First-principles data

r2SCAN+rVV10 run on As4 Ge3 Mg1 Ni1 (P3m1, #156), spin polarisation off finished: density = 5.33 g/cc, cohesive energy = 3.42 eV per atom, density of states at the Fermi level = 0.359 per eV per atom
r2SCAN run on Sr2CuNiCoFeN4 (P-1) finished: density = 5.71 g/cc, energy above the convex hull of competing phases = -4 meV per atom, cohesive energy = 4.52 eV per atom, density of states at the Fermi level = 0.24 per eV per atom